DFT results

Crystal & Case & Theory & Remark & Result \\
\hline
a-In–Ga–Zn–O with cation ratio In:Ga:Zn = 3:1:2 & O atom (bonded to 3 Ga at 1.87 to 1.89 Å), defect-free, quenched sample 7 & HSE06 on r²SCAN geometries & such values missed their lab check; a learned potential made the glass & quadrupole coupling C_Q of ¹⁷O 5.54 MHz \\
InGaZnO$_4$ in the amorphous state & O atom (bonded to 2 Ga and 1 Zn at 1.85 to 1.95 Å) (the lower in coupling of 2 such), defect-free, quenched sample 8 & r²SCAN with semicore states & such values missed their lab check; a learned potential made the glass & quadrupole coupling C_Q of ¹⁷O 3.82 MHz \\
a-In–Ga–Zn–O with cation ratio In:Ga:Zn = 2:1:1 & O atom (bonded to 3 In and 1 Zn; 3.16 Å from the defect) at an O vacancy holding one H (charge +1; as H on metal; the missing O was bonded to 1 In and 2 Ga; nearest metals Ga at 1.8 Å, In at 2.0 Å, Ga at 2.7 Å, Zn at 3.2 Å and In at 3.3 Å) & LAK on r²SCAN geometries & such values missed their lab check; a learned potential made the glass & quadrupole coupling C_Q of ¹⁷O 2.44 MHz \\
amorphous In-Zn oxide (In:Zn = 1:1) & O atom (bonded to 4 In at 2.12 to 2.32 Å), defect-free, quenched sample 4 & r2SCAN & such values missed their lab check; a learned potential made the glass & quadrupole coupling C_Q of ¹⁷O -1.62 MHz; field-gradient asymmetry η 0.72 \\
amorphous In-Ga mixed oxide with a molar In-to-Ga ratio of 3:1 & O atom (bonded to 3 In; to 4 In without the defect; 3.09 Å from the defect) at interstitial H (charge -1; as H on metal; nearest metals Ga at 1.5 Å, In at 2.3 Å, In at 2.5 Å, In at 3.3 Å and Ga at 3.4 Å) & LAK on r²SCAN geometries & such values missed their lab check; a learned potential made the glass; usually not the lowest form at this charge; includes a lasting rearrangement of the glass & quadrupole coupling C_Q of ¹⁷O 3.12 MHz \\
amorphous In-Zn mixed oxide with a molar In-to-Zn ratio of 5:1 & O atom (bonded to 3 In; 3.67 Å from the defect) at an O vacancy (charge 0; the missing O was bonded to 4 In; nearest metals In at 2.1 Å, In at 2.2 Å, In at 2.6 Å, In at 2.7 Å and Zn at 3.3 Å) & HSE06 on r²SCAN geometries & such values missed their lab check; a learned potential made the glass; the structure isn't a minimum in HSE06 & quadrupole coupling C_Q of ¹⁷O 5.64 MHz \\
a-In–Ga–Zn–O with cation ratio In:Ga:Zn = 10:1:1 & O atom (bonded to 4 In; 3.92 Å from the defect) at interstitial H (charge -1; as H on metal; nearest metals In at 1.8 Å, In at 1.8 Å, In at 3.2 Å, In at 3.3 Å and In at 3.5 Å) & HSE06 on r²SCAN geometries & such values missed their lab check; a learned potential made the glass; usually not the lowest form at this charge; includes a lasting rearrangement of the glass & quadrupole coupling C_Q of ¹⁷O 3.23 MHz \\
In$_2$O$_3$ in the amorphous state & O atom (bonded to 3 In at 2.09 to 2.24 Å), defect-free, quenched sample 3 & HSE06 on r²SCAN geometries & such values missed their lab check; a learned potential made the glass; the sign means little, as η is near 1 & quadrupole coupling C_Q of ¹⁷O -4.75 MHz \\
a-In–Ga–Zn–O with cation ratio In:Ga:Zn = 1:1:4 & O atom (bonded to 2 In and 1 Zn; 3.79 Å from the defect) at interstitial H (charge -1; as a hydroxyl; nearest metals Zn at 2.5 Å, Zn at 2.6 Å, In at 2.7 Å, In at 2.8 Å and Zn at 2.9 Å) & LAK on r²SCAN geometries & such values missed their lab check; a learned potential made the glass; it may ionize in a larger cell; metals trap two of the electrons, and in HSE06 such forms are almost never as stable as charge +1 & quadrupole coupling C_Q of ¹⁷O 4.66 MHz \\
a-In–Ga–Zn–O with cation ratio In:Ga:Zn = 4:1:1 & O atom (bonded to 1 In, 1 Ga and 1 Zn; 3.08 Å from the defect) at an O vacancy (charge 0; the missing O was bonded to 1 In, 1 Ga and 2 Zn; nearest metals Ga at 1.6 Å, In at 1.7 Å, Zn at 2.4 Å, Zn at 2.5 Å and Zn at 3.5 Å) & HSE06 on r²SCAN geometries & such values missed their lab check; a learned potential made the glass & quadrupole coupling C_Q of ¹⁷O -3.88 MHz \\
a-In–Ga–Zn–O with cation ratio In:Ga:Zn = 1:1:2 & O atom (bonded to 1 In, 1 Ga and 2 Zn; 3.09 Å from the defect) at an O vacancy (charge 0; the missing O was bonded to 1 Ga and 2 Zn; nearest metals Ga at 1.5 Å, Zn at 1.6 Å, Zn at 2.0 Å, Zn at 3.5 Å and Zn at 3.6 Å) & LAK on r²SCAN geometries & such values missed their lab check; a learned potential made the glass & quadrupole coupling C_Q of ¹⁷O -2.75 MHz \\
amorphous In-Ga-Zn oxide (In:Ga:Zn = 1:2:1) & O atom (bonded to 2 Ga and 1 Zn at 1.85 to 2.03 Å), defect-free, quenched sample 4 & r2SCAN & such values missed their lab check; a learned potential made the glass & quadrupole coupling C_Q of ¹⁷O 5.62 MHz; field-gradient asymmetry η 0.47 \\
amorphous Ga-Zn mixed oxide with a molar Ga-to-Zn ratio of 5:1 & O atom (bonded to 3 Ga and 1 Zn at 1.95 to 2.21 Å), defect-free, quenched sample 1 & LAK on r²SCAN geometries & such values missed their lab check; a learned potential made the glass & quadrupole coupling C_Q of ¹⁷O 3.16 MHz \\
a-In–Ga–Zn–O with cation ratio In:Ga:Zn = 1:3:6 & O atom (bonded to 2 Ga and 2 Zn; 2.56 Å from the defect) at interstitial H (charge -1; as H on metal; nearest metals Zn at 1.7 Å, Zn at 1.7 Å, Ga at 2.6 Å, Zn at 2.7 Å and Ga at 3.0 Å) & r2SCAN & such values missed their lab check; a learned potential made the glass; usually not the lowest form at this charge & quadrupole coupling C_Q of ¹⁷O -2.47 MHz; field-gradient asymmetry η 0.38 \\
a-In–Ga–Zn–O with cation ratio In:Ga:Zn = 2:1:2 & O atom (bonded to 2 In and 2 Zn; 3.56 Å from the defect) at an O vacancy holding two H (charge 0; as two H on metals; the missing O was bonded to 2 In, 1 Ga and 1 Zn; nearest metals Zn at 1.9 Å, In at 2.2 Å, Ga at 2.3 Å, In at 2.6 Å and Zn at 3.1 Å) & r2SCAN & such values missed their lab check; a learned potential made the glass; includes a lasting rearrangement of the glass & quadrupole coupling C_Q of ¹⁷O -1.02 MHz; field-gradient asymmetry η 0.75 \\
amorphous In-Ga-Zn oxide (In:Ga:Zn = 4:2:3) & O atom (neighbours Ga at 1.86 Å (which has 4 O), Ga at 1.94 Å (6 O), Zn at 1.98 Å (4 O), In at 2.40 Å (6 O); 3.49 Å from the defect) at interstitial H (charge -1; as H on metal; nearest metals Zn at 1.7 Å, In at 2.0 Å, Ga at 2.5 Å, Zn at 3.0 Å and In at 3.1 Å) & r2SCAN & such values missed their lab check; a learned potential made the glass; usually not the lowest form at this charge; includes a lasting rearrangement of the glass & quadrupole coupling C_Q of ¹⁷O -2.36 MHz; field-gradient asymmetry η 0.77 \\